Within BEEF-vdW, GaGdRh [P-62m, no. 189] is found to have a DOS near E_F (about ±0.2 eV) of 0.693 states/eV per atom, a spin polarization ratio near the Fermi energy of -3.46 % and a largest local spin magnetic moment μ_spin of 6.772 μ_B. GaN2Ti7 [Fm-3m, no. 225] was studied in LDA (VWN), where its DOS near E_F (about ±0.2 eV) equals 1.024 states/eV per atom. Within DFT (r2SCAN), FeMn3Pd3Pt [Pmm2, no. 25] (remark: not the ground state) is found to have a DOS near E_F (about ±0.2 eV) of 0.548 states/eV per atom, a spin polarization ratio near the Fermi energy of -47.92 % and a largest local spin magnetic moment μ_spin of 4.085 μ_B. Within r²SCAN+D3(BJ), 3R-TaSe2 [R3m] (at 2 GPa) is found to have a DOS near E_F (about ±0.2 eV) of 0.751 states/eV per atom and a mean Fermi speed of 2.836 10⁵ m/s.